First-principles data

r2SCAN run on tetragonal RuOF (P4₁2₁2, #92) finished: states at the Fermi level = 0.024 per eV per atom
r2SCAN run on CmIr3P (I4mm) finished: states at the Fermi level = 0.56 per eV per atom
r2SCAN run on orthorhombic Sc₆Ni₅Cu (Cmmm, #65) finished: states at the Fermi level = 0.66 per eV per atom
r2SCAN run on tetragonal LaCrAsO (P4/nmm, #129) finished: states at the Fermi level = 0.51 per eV per atom
r2SCAN run on orthorhombic LaAg₂In₃ (Immm, #71) finished: states at the Fermi level = 0.43 per eV per atom
r2SCAN run on Chevrel phase CaMo₆Se₈ finished: states at the Fermi level = 0.55 per eV per atom
r2SCAN run on SrPt2Zn9 (I41/amd) finished: states at the Fermi level = 0.51 per eV per atom
r2SCAN run on tetragonal Zr₃Co₂Ru (P4/mmm, #123) finished: states at the Fermi level = 0.46 per eV per atom
r2SCAN run on hexagonal Ba₄SrGa₅Sn (P-6m2, #187) finished: states at the Fermi level = 0.29 per eV per atom
r²SCAN+rVV10 run on Rb4RhSbBr12 (P4/mmm) finished: states at the Fermi level = 0.20 per eV per atom
r2SCAN run on monoclinic Mg₃Cu₄Ga₂ (C2/m, #12) finished: states at the Fermi level = 0.24 per eV per atom
r2SCAN run on cubic Co₃Al (Fm-3m, #225) finished: states at the Fermi level = 0.71 per eV per atom
r2SCAN run on orthorhombic MgRhGa₂ (Cmcm, #63) finished: states at the Fermi level = 0.34 per eV per atom
r2SCAN run on Ti4CrTc5 (P4/mmm) finished: states at the Fermi level = 0.76 per eV per atom
r2SCAN run on tetragonal TiMn₂C (P4/nmm, #129) finished: states at the Fermi level = 0.40 per eV per atom
r2SCAN run on triclinic Zr₂₃S₃₂ (P1, #1) finished: states at the Fermi level = 0.29 per eV per atom